DFT results

[r²SCAN] Ba3LiO9Os2 (#194): interband ε2 (3 eV) = 3.3, interband ε2 (5 eV) = 2.1
[r²SCAN] GdTiGe (P4/nmm): unscreened plasma energy of free electrons = 2.24 eV, least unscreened plasma energy over polarisations = 0.24 eV, lowest plasmon = 15.39 eV, sunlight absorbed by an opaque piece = 53 %, daylight through a 10 nm film = 27 %, width of hyperbolic range = 0.00 eV
[r²SCAN] CrFeIr2 (Pmmm): volume = 13.4 Å³ per atom
[r²SCAN] Au6GaHf2 (#12): electrons per atom (filled shells, Ga 4p) = 2.5, band centre from the Fermi level (filled shells, Ga 4p) = -4.28 eV